DFT results

## Ga2Au, (111)-oriented film, thickness ~7 Å, Al replacing the outermost Ga atoms
DFT-r2SCAN results
density of states within about 0.2 eV of the Fermi level: 0.401 states/eV per atom